Simulation summary

Task: estimate the r2SCAN with HSE06 band edges result for the point defect O_{P} in Ca3Ge2P4 [P21/c] (crystallographic site 4e, x/a = 0.0, y/b = 0.56, z/c = 0.75).
Answer: emission width at 300 K (electron capture at charge 0) 0.40 eV

Q: What does r2SCAN with HSE06 band edges give for the point defect Ho_{Ca} in CaLaGa3S7 [P21]?
A: The emission width at 300 K (hole capture at charge -1) is 0.56 eV.

Task: estimate the r2SCAN+rVV10 with HSE06 band edges result for the point defect V_{As} in LiBaAs [P-6m2] (remark: further charges may be stable).
Answer: emission width at 300 K (hole capture at charge +1) 0.29 eV

Task: estimate the r2SCAN with HSE06 band edges result for the point defect Zr_{Y} in monoclinic Y2O3 [C2/m] (lattice site 4i, frac. coords [0.47, 0, 0.19]) (remark: further charges may be stable).
Answer: emission width at 300 K (hole capture at charge 0) 0.68 eV

Task: estimate the r2SCAN with HSE06 band edges result for Ca vacancy in CaMg3(CO3)4 [R32] (remark: further charges may be stable).
Answer: emission width at 300 K (electron capture at charge -1) 0.87 eV

Task: estimate the r2SCAN with HSE06 band edges result for Nb vacancy in Sr4AlNbO8 [P21/c] (remark: further charges may be stable).
Answer: emission width at 300 K (electron capture at charge -4) 0.60 eV

Q: What does r2SCAN with HSE06 band edges give for Ni on Mg's site in columbite-type MgV2O6 [Pbcn] (remark: further charges may be stable)?
A: The emission width at 300 K (electron capture at charge +1) is 0.54 eV.

Task: estimate the r2SCAN with HSE06 band edges result for the point defect V_{Ba} in stillwellite-type BaBPO5.
Answer: emission width at 300 K (electron capture at charge -1) 0.83 eV

Q: What does r2SCAN with HSE06 band edges give for the point defect V_{Cd} in Cd3BeS4 [P-43m] (remark: further charges may be stable)?
A: The emission width at 300 K (electron capture at charge -1) is 0.40 eV.

Task: estimate the r2SCAN with HSE06 band edges result for the point defect Si_{P} in red ZnP2 (site 8b, x/a = 0.18, y/b = 0.7, z/c = 0.44) (remark: further charges may be stable).
Answer: emission width at 300 K (electron capture at charge 0) 0.22 eV

Q: What does r2SCAN with HSE06 band edges give for Sc on Hf's site in orthorhombic-I HfO2 [Pbca]?
A: The emission width at 300 K (electron capture at charge 0) is 0.65 eV.

Task: estimate the r2SCAN with HSE06 band edges result for the point defect Si_{Zr} in HfZrO4 [Cmmm] (remark: further charges may be stable).
Answer: emission width at 300 K (electron capture at charge +1) 0.71 eV

Q: What does r2SCAN with HSE06 band edges give for the point defect V_{Ca} in orthorhombic CaBi2Ta2O9?
A: The emission width at 300 K (electron capture at charge -1) is 0.70 eV.

Q: What does r2SCAN+rVV10 with HSE06 band edges give for Er on Bi's site in Bi2WO4(TeO3)2 [C2/c]?
A: The emission width at 300 K (electron capture at charge +1) is 0.67 eV.

Q: What does r2SCAN with HSE06 band edges give for the point defect Mn_{Sb} in Ba2LaSbO6 [R-3]?
A: The emission width at 300 K (hole capture at charge -2) is 0.69 eV.

Task: estimate the r2SCAN with HSE06 band edges result for the point defect Pt_{C} in C [Fd-3m].
Answer: emission width at 300 K (electron capture at charge +1) 0.39 eV